Simulation summary

Within HSE06, the (100) surface of SrMgAg (Pnma) (7.7 Å film) is found to have a WF of 3.2 eV.
Within PET-OMat-S (machine-learned potential), Mn3B2 (P4/mbm, no. 127) (remark: without LO-TO splitting) is found to have a top zone-centre optical mode of 716 1/cm.
Within MS-B86bl, ZrZn3 (P63/mmc, no. 194) is found to have a near-Fermi-level density of states (DOS, window half-width ≈ 0.2 eV) of 0.391 states/eV per atom.
P on the N site (P_N) in W3Ni2N (P4132, no. 213) (1 in 4) was studied in PBEsol+DMFT, where its largest long-lived d-shell local moment in the paramagnetic state equals 0.087 μB and its largest instantaneous d-shell moment m_inst equals 1.068 μB.
Within PET-OMat-S (machine-learned potential), Fe2CoPd3 (P4/mmm, no. 123) is found to have an E_form of 0.0 eV per atom.
Within LDA, MnAl6 (Cmcm, no. 63) is found to have a near-Fermi-level density of states (DOS, window half-width ≈ 0.4 eV) of 0.332 states/eV per atom.
Within PBEsol, a neutral Ge monovacancy (V_Ge) (site 1 of 11) in ordered Sn0.0625Ge0.9375 (Amm2, no. 38) (32-atom cell, Sn-rich) is found to have a defect formation enthalpy ΔH_f of 2.1 eV.
SnSi3O8 (P3m1) was studied in EV93, where its direction-averaged optical dielectric constant equals 2.116, its mean long-wavelength refractive index equals 1.455 and its Δn (n_e − n_o) equals 0.026.
Within PBEsol, Zr2CuGe4 (Cmcm, no. 63) is found to have an a-axis lattice constant of 3.773 Å, a unit-cell edge length b of 33.08 Å, a c-axis length of 3.764 Å, a density of 7.584 g/cm3, an average nearest-neighbor distance ⟨d_NN⟩ of 2.624 Å and a min. internuclear distance of 2.451 Å.
Within PBEsol, neutral N in an interstitial position (N_i) in Au4Ag7Sb (C2/m, no. 12) (36-atom cell) is found to have a near-Fermi-level density of states (DOS, window half-width ≈ 0.4 eV) of 0.270 states/eV per atom.
Within r2SCAN+D3(BJ), As on the Si site (As_Si) in Zr5Sn3Si (P63/mcm, no. 193) (1 in 4) is found to have a near-Fermi-level density of states (DOS, window half-width ≈ 0.4 eV) of 0.519 states/eV per atom.
Ba2Sr4Bi3O2 (I4/mmm) was studied in PBEsol, where its a-axis lattice constant equals 5.052 Å, its c-axis length equals 27.40 Å, its density equals 6.096 g/cm3, its average nearest-neighbor distance ⟨d_NN⟩ equals 2.800 Å and its min. internuclear distance equals 2.526 Å.
Within vdW-DF-cx, a neutral Ni monovacancy (V_Ni) in NiAl5 (I4/mcm, no. 140) (48-atom cell) is found to have a near-Fermi-level density of states (DOS, window half-width ≈ 0.4 eV) of 0.311 states/eV per atom.
Within AM05, Pd2AsTe (P21/c, no. 14) is found to have a near-Fermi-level density of states (DOS, window half-width ≈ 0.4 eV) of 0.477 states/eV per atom.
Within HSE12s, the (11-20) surface of LuTlPo2 (R-3m) (8.8 Å film) is found to have an IP of 4.8 eV.
Within HSE06, a (111)-oriented SrTl3 surface (Pm-3m, no. 221) (8.4 Å film) is found to have a calculated band-gap energy of 0.0 eV.